Computed values

1. hydroxylated m-HfO$_2$(-111) surface with terminal OH, bridging OH and H$_2$O coverages of 2.3, 2.3 and 2.3 nm⁻², C atom (in C5HF6O2; bonded to O and 2 C; one of 2 alike) of reacted hexafluoroacetylacetone (enol) (split into C5HF6O2 (on Hf) and H (on O)), coverage 0.76 per nm²: PBEsol ΔSCF on r²SCAN+rVV10 geometries (remark: its lab check passed, but had no case like this; other products may be lower; less sure, as electrons probably drifted into a level that the hole pulls down) binding energy E$_b$ of the carbon 1s level with respect to the vacuum level of the surface without adsorbates (calibrated to one measured line) 292.34 eV
2. chlorinated α-phase Al$_2$O$_3$(0001) bearing 5.1 terminal chlorine (Cl) and 5.1 bridging OH groups per nm², C atom (in C2H5Zn; bonded to 2 H, C and Zn) of the adsorbed product of the step O-H* + ZnEt2 → O-ZnEt* + C2H6, coverage 0.73 per nm²: PBEsol ΔSCF on r²SCAN+rVV10 geometries (remark: its lab check passed, but had no case like this; the product may have lower forms) binding energy E$_b$ of the carbon 1s level with respect to the vacuum level of the surface without adsorbates (calibrated to one measured line) 289.69 eV
3. amorphous SiO$_2$ surface with OH at an areal density of 4.1 nm⁻², C atom (in a molecule with no bond to the surface; bonded to 3 H and N) of intact adsorbed HNEtMe, coverage 0.69 per nm²: r²SCAN ΔSCF on r²SCAN+rVV10 geometries (remark: its lab check passed, but had no case like this; one small patch, and a learned potential made the glass; the surface is metastable, as it has a lower form; at best metastable, as a reacted form is lower) binding energy E$_b$ of the carbon 1s level with respect to the vacuum level of the surface without adsorbates (calibrated to one measured line) 291.42 eV
4. hydroxylated monoclinic ZrO$_2$(-111) surface (4.5 bridging OH/nm²), C atom (bonded to 3 H and C; one of 2 alike) of intact adsorbed ZnEt2, coverage 0.75 per nm²: PBEsol ΔSCF on r²SCAN+rVV10 geometries (remark: its lab check passed, but had no case like this; a bond of the surface opens) binding energy E$_b$ of the carbon 1s level with respect to the vacuum level of the surface without adsorbates (calibrated to one measured line) 288.98 eV